Computed values

We ran HSE06 on Mn3Sb(PO4)6 (R3) and found that its magnitude of the largest Mn magnetic moment within atomic spheres is 2.63 μ_B and its magnitude of the largest O magnetic moment within atomic spheres is 0.19 μ_B.
When CsRb2UF6 (R3) is calculated with HSE06, the magnitude of the largest U magnetic moment within atomic spheres is 2.47 μ_B.